Simulation summary

According to r2SCAN ΔSCF on r2SCAN+rVV10 geometries, an O atom (bonded to H and C; donating an H bond to O) of intact adsorbed hexafluoroacetylacetone (enol) on pristine InP(110) (surface coverage 0.68 nm⁻²) (remark: not checked against measurements) has an O 1s CLS relative to the O bonded to H and C in gas-phase hexafluoroacetylacetone (Hhfac) of -3.21 eV, an initial-state part of the O 1s shift (relative to O bonded to H and C in gaseous Hhfac) of -1.54 eV and a final-state (screening) part of the O 1s shift (relative to O bonded to H and C in gaseous Hhfac) of -1.67 eV. At the r2SCAN level, interstitial N next to a vacancy of Cu in CuAl2 [I4/mcm] (remark: not checked against measurements) shows an E$_{f}$ − E$_{f}$,min for N sites, Cu-rich limit bounded by zero native defect formation energy of 1.08 eV, an E$_{f}$ − E$_{f}$,min for N sites, Al-rich limit bounded by zero native defect formation energy of 0.19 eV and a formation energy above that of the most favorable N site, for chemical potentials at the middle of their allowed range of 0.64 eV.